the AuInBi (10-10) surface (#186) (7.8 Å thick film) was studied in DFT-r2SCAN (remark: doubtful), where its workfunction equals 4.10 eV.
Within DFT-HSE06, Ta3NbV6Si6 (Amm2) is found to have an average DOS within approximately ±0.4 eV of the Fermi level of 0.431 states/eV per atom.
Within AM05, neutral Va_Si (3-fold site) in Sc3Si5 (#157) (supercell of 24 atoms) is found to have an average DOS within approximately ±0.4 eV of the Fermi level of 0.415 states/eV per atom.
Se substituting for Cl in SrH4O2Cl2 (C2/c) (1 in 8) was studied in HSE06+D3(BJ) (remark: doubtful: it includes the strain energy of another functional's geometry), where its ΔE_sub equals 3.33 eV.
Within DFT-HSE06, the CdHg2S2Se (010) surface (#36) (3.6 Å thick film) is found to have an electron affinity of 3.93 eV.
Within vdW-DF2, Co_Ge in perovskite zinc metagermanate (#62) (1 out of 8) is found to have a total spin moment per cell of 0.997 μB and a largest on-site spin moment of 0.609 μB.
As_Mg in bridgmanite (magnesium metasilicate) (#62) (1 out of 8) was studied in WC, where its total spin moment per cell equals 1 μB and its largest on-site spin moment equals 0.199 μB.
Within DFT-r2SCAN, Zn_Cu in CuAsO4 (#82) (1 out of 4) is found to have a ΔE_sub of -0.90 eV.